When the gas-phase reaction Si(CH3)3(N(CH3)2) → Si(CH3)3(N(CH2)(CH3)) + H is calculated with ωB97M(2)//PBE0-D3(BJ) (remark: not checked against measurements), the reaction enthalpy at 298 K is 379.1 kJ/mol. When the gas-phase ligand exchange ScCl3 + BH3 → ScHCl2 + BH2Cl is calculated with ωB97M-V//ωB97X-D3(BJ) (remark: not checked against measurements), the reaction enthalpy at 298 K is 115.5 kJ/mol, the Gibbs energy of reaction at 100 °C and 1 bar is 105.7 kJ/mol, the Gibbs energy of reaction at 200 °C and 1 bar is 102.7 kJ/mol, the Gibbs energy of reaction at 300 °C and 1 bar is 99.5 kJ/mol and the Gibbs energy of reaction at 400 °C and 1 bar is 96.2 kJ/mol. When the gas-phase reaction Nb(OEt)5 → Nb(OH)(OEt)4 + C2H4 is calculated with ωB97M-V//PBE0-D3(BJ) (remark: not checked against measurements), the reaction enthalpy at 298 K is 61.7 kJ/mol, the Gibbs energy of reaction at 298 K and 1 bar is 12 kJ/mol, the Gibbs energy of reaction at 500 K and 1 bar is -23 kJ/mol and the Gibbs energy of reaction at 700 K and 1 bar is -59 kJ/mol. We ran ωB97M(2)//PBE0-D3(BJ) on the gas-phase reaction RhCp(cod) + NH3 → Rh(NH2)(cod) + CpH (cod: 1,5-cyclooctadiene) (remark: not checked against measurements) and found that its reaction enthalpy at 298 K is 236.7 kJ/mol. When the gas-phase reaction Ti(NMe2)4 + H2 → TiH(NMe2)3 + HNMe2 is calculated with ωB97M(2)//PBE0-D3(BJ) (remark: not checked against measurements), the reaction enthalpy at 298 K is 88.8 kJ/mol. We ran ωB97M(2)//PBE0-D3(BJ) on the gas-phase reaction CH2CHI → CH2CH + I and found that its reaction enthalpy at 298 K is 271.4 kJ/mol. We ran r²SCAN-D4//ωB97X-D3(BJ) on the gas-phase reaction MoF6 + Si(NH2)4 → Mo(NHSi(NH2)3)F5 + HF (second reactant: a molecular model of an amino group; surface modeled: silicon nitride) (remark: not checked against measurements) and found that its reaction enthalpy at 298 K is 19.0 kJ/mol. We ran r²SCAN-D4//PBE0-D3(BJ) on the gas-phase reaction In(Me-amd) + H2O → In(OH) + HMe-amd (Me-amd: N,N'-dimethylacetamidinato) (remark: not checked against measurements) and found that its reaction enthalpy at 298 K is 17.0 kJ/mol.